formula & space group & system & functional & remark & result & measured \\
\hline
RbKMn$_2$P$_2$ & P4mm & - & r2SCAN & - & calculated direct band gap 1.23 eV & - \\
Cu$_7$O$_4$ & R-3m & - & r2SCAN & the magnetic order is undecided & maximum magnetic moment on an individual atom 0.11 μ_B; saturation magnetization 0.07 T; modulus of the electron spin polarization P(E$_F$) 55 %; energy by which FM order is favored over the best competing order 0.9 meV per magnetic atom & - \\
Al$_3$V(OH)$_{12}$ & P1 & - & r2SCAN & - & formation energy from the elements -1.79 eV/atom & - \\
MoCsBr3 & I4/mcm & - & r²SCAN+U+rVV10 & - & current spin polarization P (maximized over direction) 0.0 %; maximum altermagnetic spin splitting 0.00 eV; avg. altermagnetic splitting ΔE$_{avg}$ 0.000 eV; energy of the lowest non-altermagnetic order relative to the lowest altermagnetic order -97.2 meV per magnetic atom & - \\
SiBPO$_6$ & C2 & - & an optimally tuned hybrid (PBE-based) & - & calculated difference between the minimum direct gap and the fundamental gap with the optimally tuned hybrid functional 0.16 eV; optimally tuned short-range exact-exchange fraction 38.9 %; quadratic spread of the Wannier function used to tune the functional 1.19 Å² & - \\
HfOs$_2$ & Fd-3m & - & r2SCAN & - & net spin moment 0.00 μB per atom & - \\
HfGa3 & Pm-3m & no spin & PBE & - & crystal density 9.28 g/cm3; atomization energy per atom 3.92 eV/atom; electronic density of states at the Fermi level N(E$_F$) 0.38 per eV per atom & - \\
aluminium arsenite & Pnma & - & r²SCAN+D4 & - & formation energy from the elements -2.10 eV/atom & - \\
vanadium tribromide & P-1 & - & HSE06 & - & formation energy from the elements -1.33 eV/atom & VBr3 (R-3): formation enthalpy = -433.5 kJ/mol (298 K) \\
RbAgF$_3$ & I4/mcm & - & a test of r²SCAN's magnetic order (no splitting calculated) & - & HSE06-calculated average altermagnetic (AM) splitting of opposite-spin bands 0.000 eV & - \\
Mo2SiS & Imm2 & no spin & PBE & - & calculated electronic band gap 0.00 eV & - \\
double perovskite Sr$_2$CoNbO$_6$ & Fm-3m & - & r2SCAN & - & V/N 11.7 Å^3/atom & - \\
Na$_2$CdCl$_4$ & Imma & - & r2SCAN & - & crystal density 2.73 g/cm3; atomization energy per atom 2.97 eV/atom & - \\
Re3Se2Br5 & R3 & - & r²SCAN+rVV10 & - & net spin moment 0.00 μB per atom & - \\
β′-TaRu & - & - & PBE & - & formation energy from the elements -0.31 eV/atom & - \\
EuSi$_2$O$_5$ & C2/c & - & PBE & - & formation energy from the elements -2.73 eV/atom & - \\
Ra$_3$AsI$_3$ & Pmmm & compare: mixture & PBEsol against the same mixture & - & PBEsol energy relative to the mixture of competing phases 47 meV atom⁻¹ & - \\
cubic dizirconium carbide & - & - & PBE & - & formation energy from the elements -0.66 eV/atom & - \\
CrFeGe$_2$ & P2$_1$ & - & r2SCAN & - & maximum magnetic moment on an individual atom 2.33 μ_B; saturation magnetization 0.87 T; modulus of the electron spin polarization P(E$_F$) 68 %; energy by which FM order is favored over the best competing order 12 meV per magnetic atom & - \\
Ta3Ru & Pm-3n & - & r2SCAN & - & V/N 16.9 Å^3/atom & - \\
CeMo2O7 & I4/mmm & - & r²SCAN+U & - & maximum magnetic moment on an individual atom 0.89 μ_B; saturation magnetization 0.00 T; modulus of the electron spin polarization P(E$_F$) 0.0 % & - \\
RbAu$_2$Br$_7$ & P1 & - & r²SCAN+rVV10 & - & energy relative to the most stable decomposition products 30 meV atom⁻¹ & - \\
BaReN2 & P4/mmm & - & r2SCAN & - & shear modulus of elasticity 87.4 GPa; E 218 GPa & - \\
ZrNbGe & I4/mmm & compare: elements & LDA & - & LDA equilibrium volume 17.73 Å^3/atom; energy of formation ΔE$_f$ (DFT-LDA) -0.768 eV/atom & - \\
vanadium ferrite & C2/m & transition: Curie & r²SCAN+U fit to orders, Monte Carlo & - & Curie temperature T$_C$ by total-energy mapping 369 K & Fe2VO4 (spinel, Fd-3m): Curie temperature = 448 K \\
Li$_4$CrS$_2$Br$_3$ & P-3m1 & - & r2SCAN & - & calculated direct band gap 2.09 eV & - \\
K$_2$NiPdF$_6$ & P4/mmm & - & HSE06 & - & calculated direct band gap 3.69 eV; crystal density 4.08 g/cm3 & - \\
NaTl$_3$Te$_4$ & I422 & - & HSE06 with spin-orbit coupling & - & HSE06+SOC band gap 0.60 eV; spin splitting at the top of the valence band with the HSE06 hybrid functional 6 meV; HSE06 spin splitting at the conduction band minimum 94 meV; valley splitting at the valence band maximum (HSE06) 6 meV; offset of the smallest direct gap above the band gap from the HSE06 hybrid functional with spin-orbit interaction 0.13 eV & - \\
ordered Si$_3$I$_{3.5}$Br$_{3.5}$ & P1 & - & r²SCAN+D4 & - & crystal density 3.57 g/cm3; energy relative to the most stable decomposition products 24 meV atom⁻¹ & - \\
Mn4FeSb4 & P63/mmc & - & r2SCAN & - & net spin moment 1.88 μB per atom & - \\
Zr2Cd4O & P-3m1 & - & r2SCAN & - & net spin moment 0.00 μB per atom & - \\
CsNiO2 & I-42d & - & r2SCAN & - & valence-band-edge weight projected onto oxygen p orbitals 51 % & - \\